{"compound": "LuScCu2O2Te2", "space_group": "P4mm", "method": "SevenNet-l3i5 (machine-learned potential)", "formation enthalpy [eV per atom]": -1.77}
{"compound": "LaPdIn2", "space_group": "Cmcm", "method": "PBEsol", "formation enthalpy [eV per atom]": -0.70}
{"compound": "Sr2ScSbO6", "space_group": "Fm-3m, no. 225", "method": "LDA", "formation enthalpy [eV per atom]": -3.11}
{"compound": "TaW4Mo", "space_group": "P-3m1, no. 164", "method": "rMS-RPBEl", "formation enthalpy [eV per atom]": -0.08}
{"compound": "stannite-type copper zinc silicon selenide", "method": "OFR2", "remark": "doubtful: it includes the strain energy of another functional's geometry", "formation enthalpy [eV per atom]": -0.42}
{"compound": "ordered Sn0.625Si0.375", "space_group": "P-43m, no. 215", "method": "PET-OMat-S (machine-learned potential)", "formation enthalpy [eV per atom]": 0.15}
{"compound": "HgZn2S2Se", "space_group": "Imm2", "method": "PET-OMat-S (machine-learned potential)", "formation enthalpy [eV per atom]": -0.55}
{"compound": "VMnAl", "space_group": "I4mm, no. 107", "method": "SCAN+rVV10", "formation enthalpy [eV per atom]": -0.26}
{"compound": "Ba2PtH4", "space_group": "I4/mmm, no. 139", "method": "HSE06", "formation enthalpy [eV per atom]": -0.67}
{"compound": "CdSn2Te2Se", "space_group": "C2, no. 5", "method": "r2SCAN", "formation enthalpy [eV per atom]": -0.35}
{"compound": "NaAgPtCl6", "space_group": "P312, no. 149", "method": "SevenNet-0 (machine-learned potential)", "formation enthalpy [eV per atom]": -0.84}
{"compound": "Ba3HfTi2O9", "space_group": "P-3m1, no. 164", "method": "PBEsol", "formation enthalpy [eV per atom]": -3.29}
{"compound": "CdCu", "space_group": "P-6m2", "method": "PBEsol", "formation enthalpy [eV per atom]": 0.13}
{"compound": "CaAl2Te4", "space_group": "P4/nbm, no. 125", "method": "SevenNet-l3i5 (machine-learned potential)", "formation enthalpy [eV per atom]": -0.80}
{"compound": "HfMoS2Te2", "space_group": "P-3m1", "method": "rVV10", "formation enthalpy [eV per atom]": -0.58}
{"compound": "VAl", "space_group": "Cmcm, no. 63", "method": "PBEsol", "formation enthalpy [eV per atom]": -0.12}